Task: estimate the ωB97M-V//r2SCAN+rVV10 with a CCSD(T) cluster correction result for the reaction O-SiH2(NEt2)* + OH → O-SiH(NEt2)(OH)* + H (ligand's substitution by a radical; following O-H* + SiH2(NEt2)2 → O-SiH2(NEt2)* + HNEt2; the grafted Si is bonded to one O of the surface) on α-cristobalite SiO2(101) with 4.9 single Si-OH groups per nm² (surface cell area 1.63 nm²) (remark: not checked against measurements; includes a rearrangement after desorption).
Answer: desorption energy E_des (gaseous product) -0.40 eV